Simulation summary

PBEsol predicts that Ca2GaSi3 [No. 156] has an ω_log of 12.1 meV, a clean-limit London penetration depth of 56 nm, a clean-limit coherence length of 59 nm, a relative spread of the superconducting gap Δk across the Fermi surface of 36 % and a λ × mean-squared phonon energy of 392 meV².
PBEsol gives KCu2As2 [I4/mmm] an ω_log of 8.8 meV and a λ × mean-squared phonon energy of 63 meV².
PBEsol gives ThCoBN [No. 129] an ω_log of 30.2 meV and a λ × mean-squared phonon energy of 549 meV².
PBEsol predicts that HfTiMoB2 [No. 38] has an ω_log of 24.0 meV, a clean-limit London penetration depth of 43 nm, a clean-limit coherence length of 457 nm, a relative spread of the superconducting gap Δk across the Fermi surface of 67 % and a λ × mean-squared phonon energy of 461 meV².
PBEsol predicts that La2RhN3 [No. 71] has an ω_log of 29.6 meV and a λ × mean-squared phonon energy of 455 meV².
PBEsol predicts that Th2Au [I4/mcm] has an ω_log of 7.7 meV, a clean-limit London penetration depth of 65 nm, a clean-limit coherence length of 78 nm, a relative spread of the superconducting gap Δk across the Fermi surface of 23 % and a λ × mean-squared phonon energy of 60 meV².
PBEsol predicts that Li4CuAs2 [No. 160] has an ω_log of 19.0 meV, a λ × mean-squared phonon energy of 197 meV² and a Bc(0 K) of 0 mT.
PBEsol predicts that ScIr2Si2 [No. 139] has an ω_log of 17.8 meV, a clean-limit London penetration depth of 51 nm, a clean-limit coherence length of 5236 nm and a λ × mean-squared phonon energy of 230 meV².